DFT (r2SCAN) run on GeO4Zr (space group I4_1/amd, #141) finished: polycrystalline shear modulus in the Voigt-Reuss-Hill approximation = 90.42 GPa, Hill Young's modulus E_H = 237.5 GPa, elastic constant C11 = 372.6 GPa, elastic constant C12 = 82.61 GPa, elastic constant C13 = 145.4 GPa
PET-OMAD-S (machine-learned potential) run on AuC2HgSc4 (space group P-6m2, #187) finished: elastic constant C44 = 28.45 GPa, Poisson's ratio (Hill) = 0.320, polycrystalline longitudinal sound velocity = 4.336 km/s, speed of sound (shear waves, polycrystal) = 2.232 km/s, elastic-constant Debye temperature T_D = 290.5 K
DFT (r2SCAN) run on Pd2Ru3Ta3 (space group Pmmm, #47) finished: unit cell dimension a = 3.869 angstrom, lattice constant b = 3.952 angstrom, unit-cell parameter c = 8.044 angstrom, volumetric mass density = 14.29 g/cc, mean nearest-neighbor separation = 2.710 angstrom, shortest Ta–X distance (X in the first shell) = 2.649 angstrom
DFT-PBEsol run on MgSc2Se4 (space group P-42m, #111) finished: volume = 28 Å³/atom
DFT-PBEsol run on CdN2Si (space group I-42d, #122), ε_biax = -1.2% in the (001) plane finished: directionally averaged hole effective mass (harmonic mean) = 0.989 m_e, energy difference ΔE with respect to the unstrained lattice = 2.361 meV per atom, ⟨σ_∥⟩ (tension positive) = -2.656 GPa
DFT (LDA) run on CsRbPdSi2 (space group P3m1) finished: bulk modulus = 22 GPa
rSCAN run on cubic O3SrV (space group Pm-3m, #221), ε_[110] = +1.5%, uniaxial (remark: doubtful) finished: magnetic moment per atom = 0.2 μB per atom
MACE-MPA-0 (machine-learned potential) run on Mo2Nb4W3 (space group P-3m1, #164) (remark: without LO-TO splitting) finished: ω_max(Γ) = 237 cm⁻¹
DFT-PBEsol run on BiCu2Sn (space group P3m1, #156) finished: near-Fermi-level density of states (DOS, window half-width ≈ 0.4 eV) = 0.370 states/eV per atom
SCAN run on Rb3NbO4 (space group I-42m), +4.5% biaxial strain in the (100) plane, other dimensions held (remark: doubtful) finished: directionally averaged hole effective mass (harmonic mean) = 5.110 m_e
PBEsol+DMFT run on As2CrZr6 (space group P-62m, #189), under an applied pressure of 20 GPa finished: max. long-lived d moment (PM state) = 0.195 μ_B, maximum short-time (τ = 0) d-shell moment = 1.938 μ_B, QP mass enhancement = 1.042
hybrid DFT (HSE06) run on Al5As4Sb (space group I-4, #82) finished: calculated E_g (direct) = 2.400 eV, directionally averaged hole effective mass (harmonic mean) = 0.248 m_e
DFT-PBEsol run on Mg3TiZr2 (space group P4/mmm, #123) finished: volume = 20 Å³/atom
DFT-PBEsol run on Nb5Ta (space group P-62m, #189) (remark: without LO-TO splitting) finished: ω_max(Γ) = 240 cm⁻¹
DFT-PBEsol run on As2Ga7P5 (space group I-4m2, #119) finished: volume = 21 Å³/atom
HSE12+SOC run on AlHg2LiSe4 (space group I-4, #82) finished: calculated E_g (direct) = 2.015 eV, directionally averaged hole effective mass (harmonic mean) = 0.371 m_e, polycrystalline shear modulus in the Voigt-Reuss-Hill approximation = 18.98 GPa, Hill Young's modulus E_H = 50.09 GPa, elastic constant C11 = 62.24 GPa, elastic constant C12 = 39.93 GPa
PET-OMat-S (machine-learned potential) run on FeTe4Ti2 (space group C2/m, #12) finished: enthalpy of formation = -0.5 eV atom⁻¹
SevenNet-l3i5 (machine-learned potential) run on Co5Pd (space group P4/mmm, #123), ε_biax = -1.5% in the (110) plane finished: volume = 12 Å³/atom
HSE06+D3 run on C2N2O (space group Cmce, #64) (remark: doubtful: two programs disagree under rVV10) finished: volume = 18 Å³/atom
PBEsol+D3 run on LiNbO3-type GeO3Zn (space group R3c, #161) finished: directionally averaged hole effective mass (harmonic mean) = 2.401 m_e
HSE06+D3(BJ) run on C8H18N2Te4 (space group C2/m), +0.75% biaxial strain in the (100) plane finished: calculated E_g (direct) = 1.736 eV, directionally averaged hole effective mass (harmonic mean) = 1.020 m_e
MVS run on Cl6GeMn2 (space group C2/m, #12) finished: calculated bandgap = 2.8 eV
DFT (r2SCAN) run on Al3FeIr4 (space group P4/mmm, #123) finished: elastic constant C13 = 192.1 GPa, elastic constant C33 = 371.6 GPa, elastic constant C44 = 145.8 GPa, largest on-site spin moment = 3.441 μ_B, Poisson's ratio (Hill) = 0.305, polycrystalline longitudinal sound velocity = 5.366 km/s
PET-OMat-S (machine-learned potential) run on Ge3IrPt5 (space group Amm2, #38) (remark: without LO-TO splitting) finished: ω_max(Γ) = 256 cm⁻¹
DFT (LDA) run on SrAgO2 (space group P4/mmm) finished: near-Fermi-level density of states (DOS, window half-width ≈ 0.2 eV) = 0.160 states/eV per atom, ⟨v_F⟩ = 8.062 10⁵ m/s
DFT-PBEsol run on LaFe2Ga (space group P63/mmc), on the lattice of LaFe2Si finished: bulk modulus = 123 GPa
DFT (r2SCAN) run on AgFPbTe (space group P4/nmm, #129) finished: bulk modulus = 56 GPa
DFT (r2SCAN) run on Mn3W4 (space group R-3m, #166) (remark: doubtful) finished: volume = 15 Å³/atom
DFT (r2SCAN) run on Ba4MgO5 (space group I4/m) finished: enthalpy of formation = -2.6 eV atom⁻¹
LAK run on PbCd3S4 (space group Pm) finished: calculated bandgap = 1.5 eV
vdW-DF-cx run on Co3CuInSb (space group P3m1) finished: enthalpy of formation = 0.2 eV atom⁻¹
DFT (r2SCAN) run on C26H12Br4GaS14 (space group P21/m) finished: calculated bandgap = 0.0 eV